- MoWSi2C4 (P3m1): DFT-PBEsol theoretical VBM–CBM gap 0.00 eV
- Ag4TiTe2S2 (C2): PET-OMat-S (machine-learned potential) Voigt–Reuss–Hill shear modulus 14.39 GPa, E_VRH 38.37 GPa, highest zone-center phonon frequency of the computed cell 362.7 cm⁻¹, enthalpy of mixing ΔH_mix from the I-42m end members Ag4TiTe4 and Ag4TiS4 0.406 meV/atom, ν (Hill average) 0.333, polycrystalline longitudinal elastic wave velocity v_l 3.190 km/s
- Ag3NbS2Se2 (Cmm2): PET-OMat-S (machine-learned potential) formation energy from the elements -0.47 eV/atom
- Li2In2STe3 (C2): DFT-PBEsol S-wave velocity of the polycrystalline material 1.616 km/s, Θ_D (elastic) 174.2 K
- AcLuTe3 (Cmcm): DFT-r2SCAN effective mass of electrons 0.47 m0
- La5AuS8 (I-4): PET-OMat-S+D3(BJ) (machine-learned potential) (remark: without LO-TO splitting) highest phonon wavenumber at q = 0 (without LO–TO splitting) 290 cm⁻¹
- Ti3Au (P4/mmm): HSE12s electronic density of states near the Fermi level (within about 0.2 eV) 0.574 states/eV per atom, mean Fermi velocity ⟨v_F⟩ 2.796 10⁵ m/s
- Ge3P4 (P-43m), on the lattice of Si3P4: DFT-HSE06 theoretical lowest direct bandgap 0.568 eV
- PNO (P3_2): DD-RSH-CAM theoretical VBM–CBM gap 8.96 eV
- PbSi7C8 (F-43m): DFT-r2SCAN (remark: without LO-TO splitting) highest phonon wavenumber at q = 0 (without LO–TO splitting) 827 cm⁻¹
- Nb4C2SeSTe2 (Cm), +1% biaxial strain in the (100) plane: HSE06+D3(BJ) theoretical VBM–CBM gap 0.00 eV
- BaPt4Cd (F-43m), +2% biaxial strain in the (001) plane: DFT (LDA) electronic density of states near the Fermi level (within about 0.2 eV) 0.721 states/eV per atom, elastic strain energy 8.617 meV/atom, mean in-plane stress (negative in compression) 3.520 GPa